Simulation summary

LAK on r2SCAN geometries run on indium zinc oxide (amorphous, 2 In per 1 Zn), H atom (neighbours In at 1.97 Å (which has 5 O), In at 2.07 Å (4 O), In at 2.24 Å (3 O); nearest O at 2.53 and 2.64 Å) at an O vacancy holding one H (charge -1; as H on metal; the missing O was bonded to 3 In; nearest metals In at 1.7 Å, In at 2.3 Å, In at 2.5 Å, In at 3.0 Å and In at 3.0 Å) (remark: such values missed their lab check, which had only other elements; a learned potential made the glass; the structure isn't a minimum in HSE06; it may ionize in a larger cell; metals trap two of the electrons, and in HSE06 such forms are almost never as stable as charge +1; the sign means little, as η is near 1) finished: ²H quadrupole coupling constant C_Q = 0.028 MHz, quadrupolar asymmetry parameter η_Q = 0.95